With r2SCAN+rVV10, we obtain for Ca₂AsI(101̄4) with a KCl(100) overlayer a work per unit area to separate the interface into two free surfaces of 0.572 J/m², a minimum atom–atom distance between film and substrate of 2.89 angstrom and an interface dipole of -1.61 eV.
With r2SCAN+rVV10 with HSE06 band edges, we obtain for the TaVO₅(010)/rhombohedral InSe(0001) heterojunction a ΔEv (TaVO₅ relative to InSe) of -3.40 eV and a ΔEc (TaVO₅ relative to InSe) of -1.02 eV.